Simulation summary

We ran RPBE on the (110) surface of CsCl-type SiRu (10.3 Å thick film) (remark: doubtful: it includes the strain energy of another functional's geometry) and found that its surface energy is 1.33 J/m². We ran MACE-MPA-0 (machine-learned potential) on the (11-20) surface of CoPdNi in P3m1 (5.3 Å film) and found that its surface energy is 1.79 J/m². When the (110) surface of TiVGe4 in F222 (8.5 Å film) is calculated with r²SCAN, the surface energy is 1.49 J/m². We ran PBE+D3(BJ) on the (110) surface of zincblende aluminum antimonide (17.4 Å thick film) (remark: doubtful: it includes the strain energy of another functional's geometry) and found that its surface energy is 0.79 J/m². When the (11-20) surface of hcp nickel (5.0 Å thick film) is calculated with GGA-PBE, the surface energy is 2.25 J/m². Experimentally, Ni (Fm-3m) has a mean surface energy of 1.82 J/m². We ran GGA-PBEsol on the (100) surface of calcium cobalt phosphide (CaCo2P2) in I4/mmm (7.6 Å thick film) and found that its surface energy is 1.54 J/m². We ran GGA-PBEsol on the (100) surface of alpha-TiO in C2/m (5.3 Å film) and found that its surface energy is 2.55 J/m². When the (001) surface of cadmium selenide in Fm-3m (14.3 Å thick film) is calculated with PET-OMAD-S (machine-learned potential), the surface energy is 0.30 J/m². We ran GGA-PBEsol on the (110) surface of CoNiAl2 in P4/mmm (4.0 Å film) and found that its surface energy is 2.17 J/m². When the (110) surface of Mo in Im-3m (11.2 Å film) is calculated with GGA-PBEsol (remark: doubtful: it includes the strain energy of another functional's geometry), the surface energy is 3.15 J/m². Measurements on Mo (Im-3m) find a mean surface energy of 1.96 J/m² (at melting point). We ran MACE-MPA-0 (machine-learned potential) on the (100) surface of intermetallic PdNi in C2/m (4.3 Å thick film) and found that its surface energy is 1.46 J/m². When the (11-20) surface of In3Al2As2Sb3 in R3m (4.4 Å thick film) is calculated with revPBE+D3(BJ) (remark: doubtful: it includes the strain energy of another functional's geometry), the surface energy is 0.62 J/m². We ran MEAM (force field) on the (110) surface of intermetallic Fe3CoNi2 in Pmmm (8.2 Å thick film) and found that its surface energy is 2.01 J/m². When the (100) surface of titanium platinum nickel silicide (Ti2PtNiSi2) in Pmn2_1 (7.4 Å thick film) is calculated with r²SCAN+rVV10 (remark: doubtful: it includes the strain energy of another functional's geometry), the surface energy is 2.81 J/m². We ran GGA-PBEsol on the (11-20) surface of rhombohedral perovskite BiAlO3 (10.7 Å thick film) and found that its surface energy is 1.34 J/m². We ran MACE-MPA-0 (machine-learned potential) on the (11-20) surface of ordered ZnSe0.5Te0.5 in P3m1 (4.1 Å thick film) and found that its surface energy is 0.16 J/m². We ran LDA on the (0001) surface of intermetallic Ti3Pb in P6_3/mmc (7.1 Å thick film) (remark: doubtful: it includes the strain energy of another functional's geometry) and found that its surface energy is 1.86 J/m². When the (100) surface of tetragonal WO3 in P4/ncc (13.2 Å film) is calculated with GGA-PBEsol, the surface energy is 0.97 J/m². When the (11-20) surface of intermetallic Ag2Cu2Al in R3m (7.0 Å thick film) is calculated with GGA-PBE (remark: doubtful: it includes the strain energy of another functional's geometry), the surface energy is 0.90 J/m². We ran r²SCAN on the (010) surface of Na3ScCl6 in P21/c (3.6 Å film) (remark: doubtful: it includes the strain energy of another functional's geometry) and found that its surface energy is 0.41 J/m². When the (111) surface of L12 Ni3Pt in Pm-3m (6.3 Å film) is calculated with revPBE (remark: doubtful: it includes the strain energy of another functional's geometry), the surface energy is 1.60 J/m². When the (11-20) surface of 2H-zinc sulfide (5.8 Å thick film) is calculated with GGA-PBE, the surface energy is 0.41 J/m². We ran SevenNet-l3i5 (machine-learned potential) on the (010) surface of intermetallic TiPtNiAl3 in Amm2 (7.8 Å thick film) and found that its surface energy is 1.33 J/m². We ran r²SCAN on the (11-20) surface of CSi3 in P3m1 (10.1 Å thick film) and found that its surface energy is 0.61 J/m². We ran WC on the (10-10) surface of lanthanum yttrium oxide in R32 (5.2 Å thick film) (remark: doubtful: it includes the strain energy of another functional's geometry) and found that its surface energy is 1.21 J/m². We ran r²SCAN on the (11-20) surface of diyttrium carbide electride in R-3m (8.9 Å thick film) and found that its surface energy is 1.44 J/m². We ran PET-OMat-S (machine-learned potential) on the (11-20) surface of gold chromium oxide (AuCrO2) in R-3m (6.1 Å thick film) and found that its surface energy is 1.21 J/m². When the (100) surface of cobalt nickel silicide (CoNiSi4) in C2/m (6.2 Å thick film) is calculated with GGA-PBE (remark: doubtful: it includes the strain energy of another functional's geometry), the surface energy is 1.25 J/m². We ran PET-MAD-S 1.6 (machine-learned potential) on the (100) surface of hafnium titanium nitride (HfTiN) in Cmmm (13.9 Å thick film) and found that its surface energy is 2.23 J/m². When the (010) surface of intermetallic HfNbAl6 in C2/m (7.8 Å thick film) is calculated with r²SCAN (remark: doubtful: it includes the strain energy of another functional's geometry), the surface energy is 2.02 J/m². We ran SevenNet-0 (machine-learned potential) on the (10-10) surface of ScNbInC in P63mc (11.3 Å film) and found that its surface energy is 1.65 J/m². When the (111) surface of fluorite-type cobalt disilicide (15.5 Å thick film) is calculated with LDA (remark: doubtful: it includes the strain energy of another functional's geometry), the surface energy is 1.76 J/m².